Calculated properties

compound & symmetry & system & experiment & functional & remark & result \\
\hline
NbMn2 & P63/mmc & (10-10) surface, 12.4 Å film & - & HSE06 & - & density of states within about 0.2 eV of the Fermi energy 0.794 states/eV per atom \\
indium orthovanadate-V(001) slab & - & slab thickness = 7.4 Å & - & r2SCAN & - & mean NN distance 1.823 angstrom; film thickness measured between the outermost atomic centers 6.664 angstrom; shortest interatomic distance 1.675 angstrom \\
V$_{5}$Al$_{4}$(110) slab & I4/mmm, #139 & slab thickness = 6.1 Å & - & r2SCAN & - & density of states within about 0.2 eV of the Fermi energy 0.679 states/eV per atom \\
La2Ir4RhGe3 & P-4m2 & neutral La vacancy, 30-atom cell & - & PBEsol & - & density of states within about 0.4 eV of the Fermi energy 0.599 states/eV per atom \\
Ba$_{2}$Se$_{3}$(010) slab & P$\bar{1}$, #2 & slab thickness = 14.7 Å & - & PBEsol & - & surface energy σ 0.48 J/m2 \\
SrCu2Sn & R-3m & (11-20) surface, 4.4 Å film & - & r2SCAN & - & surface energy σ 0.84 J/m2 \\
Ti$_{5}$Si & Cmmm, #65 & - & - & BEEF-vdW & doubtful: it includes the strain energy of another functional's geometry & formation energy per atom -0.27 eV/atom \\
NaCd4As3 & R-3m & Bi substituting for Cd (4-fold site), 1 in 16 & - & PET-OMAD-S (machine-learned potential) & - & substitution energy 0.77 eV \\
cuprite red copper oxide(311) slab & - & slab thickness = 6.4 Å & Cu2O (Pn-3m): ionisation energy = 5.15 eV (photoemission threshold) & vdW-DF2 & - & ionisation energy 5.31 eV \\
HfSnS$_{4}$ & P2$_{1}$/m, #11 & sheet, 2-layer stack & - & HSE12 & - & ionisation energy 7.42 eV \\
TaNb$_{5}$C$_{3}$ & R3, #146 & neutral Ta monovacancy, supercell of 36 atoms & - & r2SCAN & - & density of states within about 0.4 eV of the Fermi energy 0.487 states/eV per atom \\
La$_{3}$Cu$_{2}$Zn$_{7}$ & C2/m, #12 & - & - & HSE12s & - & density of states within about 0.4 eV of the Fermi energy 0.515 states/eV per atom \\
TiV$_{3}$ & Cmcm, #63 & - & - & MEAM (force field) & doubtful: it relaxed to a cell whose proportions differ from the given one's by over 8% & min. optical phonon freq. at Γ (imag. as negative) 165.8 cm-1 \\
Zr$_{8}$C$_{3}$N$_{2}$ & C2/m, #12 & - & - & r2SCAN & - & lattice parameter along the a axis 11.43 angstrom; b 6.596 angstrom; cell length c 5.747 angstrom; ρ 6.474 g/cm³; mean NN distance 2.270 angstrom; β (conventional cell) 110.0 degrees \\
C11b Ti$_{2}$Pd & - & Mg on the Pd site, 1/9 substitution & - & r2SCAN+SOC & - & density of states within about 0.4 eV of the Fermi energy 0.724 states/eV per atom \\
LaAu$_{3}$In$_{4}$ & P4/mmm, #123 & neutral In self-interstitial, 32-atom supercell, elemental reference states & - & PET-OMat-S (machine-learned potential) & - & formation energy E$_{f}$ 1.08 eV \\